MoPdTi2 (P4/mmm, #123), vanadium substituting for Mo, substituted fraction x = 1/8
functional: r²SCAN
a: 3.158 Å
c-axis lattice parameter: 6.244 Å
mean distance between the dopant and its 8 nearest neighbours: 2.688 Å
relative variation of the volume per atom: -0.351 %

1T-palladium diselenide, two-dimensional (2D) nanosheet, 1L nanosheet
functional: r2SCAN+D3(BJ)
energy of cleavage: 0.57 J/m2

PbZnSe2 (P63mc), Bi substituting for Pb, 1 in 8
functional: LDA
remark: doubtful: it includes the strain energy of another functional's geometry
substitution energy: 0.79 eV

AgAu15In4 (P4/mmm, #123)
functional: r²SCAN
a: 4.193 Å
c-axis lattice parameter: 20.71 Å

CdHg6Te7 (R3m), neutral Hg interstitial, 42-atom cell
functional: r²SCAN
calculated E_LUMO − E_HOMO: 0.000 eV

Ni3TiZn2 (P-3m1, #164), (10-10) facet, 3.5-Å-thick slab
functional: LDA
electronic density of states near the Fermi level (within about 0.2 eV): 0.566 states/eV per atom

Mn2Au9Ag (P4/mmm), neutral Mn vacancy, 24-atom cell
functional: PBEsol+DMFT
remark: not the ground state
largest paramagnetic-state d-shell local moment at long times: 4.124 μ_B
max. d-shell μ_inst: 4.189 μ_B

Mo3Ti4 (Cm, #8)
functional: EAM (force field)
lowest zone-centre optic mode frequency (negative when imaginary): 125.4 cm^-1

Al4Ni2TiZn (I4/mmm, #139), Zr substituting for Ti, substituted fraction x = 1/4
functional: HSEsol
electronic density of states near the Fermi level (within about 0.4 eV): 0.317 states/eV per atom

ordered Ga0.6Al0.4P0.8Sb0.2 (Imm2, #44), (010) facet, 4.0-Å-thick slab
functional: r2SCAN+rVV10
calculated energy gap: 1.22 eV

α-quartz silicon dioxide (P3221, #154), Fe substituting for Si, substituted fraction x = 1/9
functional: HSE06
remark: doubtful
calculated maximum gap around the Fermi energy: 2.300 eV
experimental value: undoped SiO2 (quartz, P3121): band gap = 9.0 eV (approximate)

Ni5Ge (C2/m), (100) surface, 3.7 Å film
functional: HISS
remark: doubtful: it includes the strain energy of another functional's geometry
γ_surf: 1.54 J/m2

Mg3Sr4Zn2 (C2/m, #12)
functional: GGA-PBEsol
lowest zone-centre optic mode frequency (negative when imaginary): 51.77 cm^-1

Cu6NbTe8W (P-4m2, #115), neutral Nb-on-Te antisite defect (next to 3 Cu and 1 Nb), 32-site supercell
functional: SG4
electronic density of states near the Fermi level (within about 0.4 eV): 0.447 states/eV per atom

ordered In0.5Al0.5As0.5Sb0.5 (R3m, #160), neutral As self-interstitial, 28-site supercell
functional: r²SCAN
largest host-atom relaxation distance: 1.035 Å

AlCoLuNiZr (Pmm2, #25)
functional: MACE-MPA-0 (machine-learned potential)
incompressibility: 113 GPa

Al3Hf2Ti2 (Cmmm, #65), neutral Hf-on-Ti antisite defect, pure-element reservoirs, 28-atom supercell
functional: r²SCAN
energy of formation: 0.05 eV

MoTa3W (C2/m, #12), (100) facet, 13.1-Å-thick slab
functional: r2SCAN+SOC
work function Φ: 3.93 eV

In4Sb3Se (I-42m, #121), neutral Se vacancy, 32-site supercell
functional: HSE06
electronic density of states near the Fermi level (within about 0.4 eV): 0.142 states/eV per atom

AgCu5 (Amm2), (010) surface, 7.9 Å film
functional: GGA-PBEsol
γ_surf: 1.62 J/m2

WMo3N2 (P-4m2)
functional: GGA-PBEsol
electronic density of states near the Fermi level (within about 0.4 eV): 0.586 states/eV per atom

TaTi2C3 (P-3m1)
functional: OFR2
electronic density of states near the Fermi level (within about 0.2 eV): 0.258 states/eV per atom

GaNiSc2 (P4/mmm, #123), (110) facet, 4.5-Å-thick slab
functional: LDA
remark: doubtful: it includes the strain energy of another functional's geometry
γ_surf: 1.51 J/m2

ordered InTe0.5Se0.5 (P63mc, #186)
functional: vdW-DF2
atomic volume: 37.8 Å^3/atom